First-principles data

r2SCAN+rVV10 gives the reaction Ru(tmm)(CO)3 → Ru(tmm)(CO)2* + CO* (Ru(tmm)(CO)3 = tricarbonyl(trimethylenemethane)ruthenium) at a full inhibitor layer of (dimethylamino)trimethylsilane (bound by SiMe3(NMe2) → SiC5H14N* + ½ H2; 2.0 per nm²), less one molecule per cell, on clean Cu(100) (supercell area of 1.01 nm²) a reacting Ru–C bond distance at the saddle point of 2.53 angstrom and a reacting C–Cu bond distance at the saddle point of 1.90 angstrom.